Calculations on Bi12SiO20(100) (I23) covered by LaSe(100) (Fm-3m) with r2SCAN+rVV10 with HSE06 band edges (remark: this method failed a lab check: a barrier's change between two metals on one substrate) yield a hole barrier of 3.13 eV.

Calculations on crystalline W3TiC4/HfSiO4, with 7 O/nm² at the interface with r2SCAN with HSE06 band edges (remark: a learned potential made the glass; doubtful) yield a hole barrier of 3.928 eV.

Calculations on AlSb/Al2O3 with r2SCAN with HSE06 band edges (remark: a learned potential made the glass; doubtful) yield a hole barrier of 4.795 eV.

With r2SCAN+rVV10 with HSE06 band edges, we obtain for the NiAl(110)–monolayer Bi2Se3 interface (remark: the sheet didn't stay whole; this method failed a lab check: a barrier's change between two contacts, against spectra) a hole barrier of 1.712 eV.